Simulation summary

We ran HSE06 on tetragonal Mo₈V [No. 139] and found that its density of states within about 0.2 eV of the Fermi level is 0.415 states/eV per atom.
When monoclinic HfWTe₄ [No. 8] is calculated with HSE06, the density of states within about 0.2 eV of the Fermi level is 0.481 states/eV per atom.
When monoclinic Hf₂CN [No. 12] (at a pressure of 3 GPa) is calculated with WC, the density of states within about 0.2 eV of the Fermi level is 0.226 states/eV per atom.
When AlB2-type MnB₂ [No. 191] is calculated with PBEsol (remark: not the ground state), the density of states within about 0.2 eV of the Fermi level is 0.309 states/eV per atom, the mean Fermi velocity is 5.024 10⁵ m/s, the spin polarisation near the Fermi level is -1.56 %, the shear modulus (Hill average) is 187.7 GPa, the Young's modulus (Hill average) is 462.0 GPa and the elastic constant C11 is 648.0 GPa.